First-principles data

- α-cristobalite SiO2(101) with 4.9 single silanols per nm², reaction O-H* + InMe3 → O-InMe2* + CH4 (first ligand exchange), 1.63 nm² cell: transition-state theory on HSE06-D3(BJ)//r2SCAN+rVV10 (remark: r2SCAN+rVV10 missed its lab check on barriers) log10 of the rate constant of crossing the barrier in s⁻¹ (from the adsorbed state, 300 °C) 6.9, log10 of the rate constant of crossing the barrier in s⁻¹ (from the adsorbed state, 400 °C) 7.6
- a-InGaZnO4 (cooling rate 3 K/ps), O atom (bonded to 2 In and 2 Zn at 1.94 to 2.14 Å), non-defective cell, melt-quench realization 4: r2SCAN (remark: such values missed their lab check; a learned potential made the glass) quadrupole coupling C_Q of ¹⁷O -2.21 MHz, field-gradient asymmetry η 0.51
- Rh(100) surface carrying 20.9 adsorbed oxygen atoms per nm², with no termination before adsorption, A = 1.15 nm² per surface cell: RPBE//r2SCAN+rVV10 (remark: a rebuilt layer, which a real surface needn't reach; its electronic state is in doubt; r2SCAN+rVV10 missed its lab check on level shifts; r2SCAN+rVV10's magnetism here may be an artefact; this coverage is unstable against its neighbours, or a lower structure was missed) work function 6.34 eV, change in work function from the unmodified surface 1.42 eV
- non-crystalline Si2N2O, one H2O molecule, bottleneck of one cell, ring = 7 Si + 6 N + 1 O, d(bottleneck center–nearest atom) = 0.96 Å in the unperturbed host, guest–host d_min = 1.38 Å for H···O: r2SCAN+rVV10 (remark: a learned potential made the glass; for the intact gas, which may also react with the glass) length of the hop over the barrier 1.9 Å, largest net move of an atom of the glass in the hop over the barrier 0.4 Å, barrier of that single hop from its shallower side (at coarser settings) 0.29 eV, barrier of that single hop from its deeper side (at coarser settings) 0.74 eV
- clean Si-Co-Si trilayer-terminated CoSi2(111) with adsorbed Mo(CO)6, non-dissociative adsorption, θ = 0.91 nm⁻²: r2SCAN+rVV10 (remark: at best metastable, as a reacted form is lower in r2SCAN+rVV10) net Bader charge on the adsorbate -0.74 e, work function change on adsorption -0.58 eV
- Si(100)-(2×1) surface with one NH2 and one H per dimer and all NH2 groups aligned on one side of the row, reaction aniline → NHPh* + H* (by N-H scission, opening one of the surface's Si-Si bonds), 10 Pa gas pressure, 1.18 nm² cell: transition-state theory on rev-vdW-DF2//r2SCAN+rVV10 (remark: this method missed its lab check on sticking probabilities; the saddle covers only part of the step) Arrhenius activation energy of the reaction from the adsorbed state (250 °C) 1.14 eV, log10 of the rate constant of the reaction from the adsorbed state in s⁻¹ (250 °C) 0.2, log10 of the reverse rate constant in s⁻¹ (250 °C) 0.7, log10 of the forward rate per site in s⁻¹, ignoring the reverse reaction (250 °C) -7.3
- bare Cu(111), reaction Hf(NO3)4 → HfN4O12* (with its ring open) at a full inhibitor layer of acetylacetone (enol) (bound by Hacac → C5H7O2* + ½ H2; 2.7 per nm²), 1.48 nm² cell, gas at 10 Pa: transition-state theory on optB88-vdW//r2SCAN+rVV10 (remark: not checked against measurements; the inhibitors move aside, over an unknown barrier; with estimated vibrations) Arrhenius activation energy of the reaction from the adsorbed state (250 °C) 0.12 eV, log10 of the rate constant of the reaction from the adsorbed state in s⁻¹ (250 °C) 11.9, log10 of the reverse rate constant in s⁻¹ (250 °C) -1.1, log10 of the reaction probability per collision (250 °C) 0.0
- O vacancy with added H near the amorphous HfO2/amorphous In2O3 interface, 0.0 angstroms inside the HfO2 (amorphous) from interface 1: HISS (remark: one site in one model; a lower structure may be missing; the passivant doesn't stay bonded at the defect; includes a wider rearrangement of the stack; its depth differs with its charge; not checked against measurements) passivation reaction energy (negative if exothermic) exchanging atoms with H2 molecules (Fermi level at mid-gap of amorphous In2O3) -2.77 eV
- clean Ru(0001), reaction Ta(NtBu)(NMe2)3 → Ta(NtBu)(NMe2)2* + NMe2* (Ta(NtBu)(NMe2)3 = (tert-butylimido)tris(dimethylamido)tantalum) at a full inhibitor layer of (dimethylamino)trimethylsilane (bound by SiMe3(NMe2) → SiC5H14N* + ½ H2; 1.9 per nm²), 10 Pa gas pressure, 1.57 nm² cell: transition-state theory on optB88-vdW//r2SCAN+rVV10 (remark: not checked against measurements; from a constrained structure, not a true saddle; the inhibitors move aside, over an unknown barrier; the product can fall back, so it assumes a further step that takes 1 s; with estimated vibrations) log10 of the net rate per site in s⁻¹, ignoring competing reactions (150 °C) -31.8, log10 of the net rate per site in s⁻¹, ignoring competing reactions (250 °C) -29.3, log10 of the net rate per site in s⁻¹, ignoring competing reactions (350 °C) -27.6
- gaseous Nb(OMe)2, name: dimethoxoniobium: binary-encounter-Bethe (BEB) theory on Hartree-Fock orbitals with an ωB97M-V threshold (remark: not checked against measurements; Hartree-Fock's electronic state may differ from DFT's) peak total electron-impact ionization cross section 13.9 Å², electron energy at the peak of the ionization cross section 78 eV
- vacancy-compensated Sm-doped Pca2₁ ZrO2, Sm on 12.5% of cation sites and vacancies on 3.12% of O sites, unstressed, one Zr28Sm4O62 special quasi-random structure, single-domain, long axis labelled 1, positive 3 along the polarization relative to the fluorite parent phase: HSE06 (remark: not checked against measurements; a more distorted form of the stress-free polar phase is lower) piezoelectric constant e33 -0.78 C/m², piezoelectric constant e31 -0.69 C/m², piezoelectric constant e32 -0.97 C/m², piezoelectric constant e15 -0.06 C/m², piezoelectric constant e24 0.74 C/m²
- amorphous 1:3:2 indium-gallium-zinc oxide, O vacancy (charge +1; the missing O was bonded to 2 Ga and 1 Zn; nearest metals Ga at 1.8 Å, Ga at 1.8 Å, Zn at 2.1 Å, Ga at 2.9 Å and Zn at 3.5 Å): HSE06 on r2SCAN geometries (remark: not checked against measurements; a learned potential made the glass; this form is never the stable one in HSE06) standard deviation of the whole ESR pattern from In, Ga and H hyperfine splittings 42.4 mT, standard deviation of the whole ESR pattern from In, Ga and H hyperfine splittings (without the nucleus that adds most) 19.7 mT, participation ratio of the spin (as a share of a cell of about 170 atoms) 0.052
- H2O2 oxidation of the Si–H bond of the Si model cluster SiH2(SiH3)–H in water, +3 explicit H2O, 1 M etchant, 1-step oxidation: LC-ωPBE-D3(BJ)/SMD//B3LYP-D4 (remark: this method missed its lab check; the change with temperature is unreliable) log10 of the Eyring rate per bond in s⁻¹ (80 °C, 1 mol/L of etchant) -12.7
- TiSi2 in Fddd, No. 70, free-standing [001] nanowire (d = 0.79 nm), axes chosen so that a < b < c, 30-atom Ti10Si20 repeat unit, axial transport at 300 K: PBEsol on rescaled r2SCAN geometries (remark: not checked against measurements; partly reconstructed from the ideal cut; gapped, so only thermal carriers conduct and the value is very unsure) ballistic conductance 0.263 G₀, ballistic conductance per cross-sectional area 0.0417 ×10¹⁵ S/m², ratio to the bulk's ballistic conductance per area 0.0774, ratio to the bulk's conductivity (at the same constant relaxation time) 0.0140
- an adlayer of chd on Al-terminated RuAl(100), 1.07 nm² cell, chd: 1,3-cyclohexadiene: r2SCAN+rVV10//rev-vdW-DF2 (remark: not checked against measurements; at best metastable in rev-vdW-DF2; a forced packing, past saturation) mean adsorption energy per adsorbate (negative if bound) (4.7 per nm²) 0.12 eV
- gaseous GaMe2⁻, singlet, anion of: dimethylgallium: ωB97X-D3(BJ) Ga-C distance (center to ligand) 2.093 Å, C-Ga-C angle 95 degrees